Calculated properties

formula & space group & system & functional & remark & result \\
\hline
NaCl-type Al0.67Sc0.33N with beryllium substituting for 4.17% of the cations and oxygen for 4.17% of the anions & - & no applied stress, one SQS realization with cell contents Al30Sc16Be2N46O2 & r2SCAN+rVV10 & - & average effective coordination number of Al 5.8; mean Al bond length 2.060 Å; average effective coordination number of Sc 5.9; mean Sc bond length 2.159 Å; average effective coordination number of Be 3.0; mean Be bond length 1.746 Å \\
wurtzite GaN & - & Se incorporated on the N sublattice (Se_N), atoms exchanged with reservoirs of the pure elements & rev-vdW-DF2 with HSE06 band edges & not converged with the cell's size; not checked against measurements & formation energy ΔEf with the Fermi level at the center of the bandgap 2.03 eV; lowest-formation-energy charge state at midgap 1 e \\
pristine (110) facet of Mo & - & ordered monolayer of the amine C18H39N (R-NH2 → RNH2*, R = octadecyl), 4.77 molecules/nm², 1 per cell & rev-vdW-DF2 & this kind of calculation missed its lab check; such changes were mostly too negative & ΔΦ -2.74 eV \\
wurtzite AlN with Sc on 50% of the cation sites & - & (0001) film at +1% biaxial strain, one quasi-random Al24Sc24N48 cell, lowest unconstrained path found for polarization reversal in 48 formula units & r2SCAN+rVV10 & not checked against measurements & ferroelectric switching energy barrier 25.6 meV per formula unit \\
Nb(110) + 0.8 Cl nm⁻² (terrace) & - & etch step *NbO + *Cl → NbOCl(g) (the Nb is an adatom, and takes Cl from the terrace), 1.23 nm^2 surface supercell & transition-state theory on RPBE//r2SCAN+rVV10 & not checked against measurements; its electronic state is in doubt; the products lie above the transition state; the saddle may be that of another motion & log10[k(25 °C)/s⁻¹] for crossing the barrier 6.6; log10[k(250 °C)/s⁻¹] for crossing the barrier 9.2; log10[k(600 °C)/s⁻¹] for crossing the barrier 10.6 \\
adsorbed AlH2 on Al-terminated Al3Ti(110) & - & - & rev-vdW-DF2 & - & shortest bond from adsorbate Al to surface Al 2.65 Å; shortest Al–Ti bond length between adsorbate and surface 2.66 Å; shortest H–Al bond length between adsorbate and surface 1.73 Å; longest Al–H bond in the adsorbed species 1.83 Å \\
surface reaction CHC* → C2* + H* on the Si-terminated PtSi(011) surface (axes b < a < c) & - & - & harmonic transition-state theory on r2SCAN+rVV10//rev-vdW-DF2 & the same calculation in rev-vdW-DF2 missed its lab check on barriers & log10 of the forward rate coefficient in s⁻¹ at 200 °C -7.3; log10 of the forward rate coefficient in s⁻¹ at 300 °C -3.9; log10 of the forward rate coefficient in s⁻¹ at 400 °C -1.5; log10 of the reverse rate constant in s⁻¹ at 300 °C, per site at unit coverages 2.9 \\
(101) surface of α-cristobalite SiO2 with 4.9 fluorine atoms per square nanometer & - & etch step (*O)2SiF2 + H2O(g) → (*O)SiF2(OH) + *OH (H2O breaking the Si-O back bond; once the site has reacted with 1 HF), supercell cross-section 1.63 nm² & HSE06-D3(BJ)//r2SCAN+rVV10 with a ωB97M-V cluster correction & not checked against measurements & reactant adsorption energy (negative if bound) -0.23 eV; product energy relative to the separated reactants 0.01 eV \\
OH-terminated amorphous HfO2 (6.7 OH nm⁻²) & - & reaction SiMe3(NMe2) → SiMe3* + NMe2* (with further changes of bonds; SiMe3(NMe2) = (dimethylamino)trimethylsilane), simulation cell cross-section 1.19 nm² & r2SCAN+rVV10 & this method missed its lab check on barriers; one patch of a glass that a learned potential made & energy barrier with respect to the adsorbed state 1.43 eV; ETS relative to the separated reactants 0.26 eV \\
CO adsorbed on Si(100)-(2×1), with one H on each dimer atom & - & coverage 0.85 per nm², intact & RPBE-D3//r2SCAN+rVV10 & not checked against measurements; at best metastable, as a reacted form is lower in r2SCAN+rVV10 & adsorption energy (negative if bound) -0.12 eV \\
Cu & Fm-3m & adsorbed atomic Cl on the (111) surface, unreconstructed, with the A step (close-packed, with a square microfacet), on the vicinal (557) surface with terraces 12.4 Å wide, one Cl per 7.6 Å of step & r2SCAN+rVV10 on rescaled PBEsol geometries & not checked against measurements & energetic preference for the best step site over the best terrace site (positive for accumulation at steps) 0.31 eV; change in step line energy upon Cl segregation from the terrace to the step edge -41 meV/Å; dilute-limit Boltzmann estimate of log10(best step site occupancy/best terrace site occupancy) at 25 °C 5.2; dilute-limit Boltzmann estimate of log10(best step site occupancy/best terrace site occupancy) at 200 °C 3.3; dilute-limit Boltzmann estimate of log10(best step site occupancy/best terrace site occupancy) at 400 °C 2.3 \\
the gas-phase ion-pair formation e⁻ + Ni(C2Me2)(CO)2 → Ni(CO)2⁻ + MeC≡CMe⁺ + e⁻ & - & C2Me2: 2-butyne & PBE0-D3(BJ)//ωB97X-D3(BJ) & not checked against measurements; the double hybrid and the other functionals disagree & reaction threshold energy from thermochemistry at 0 K 10.05 eV \\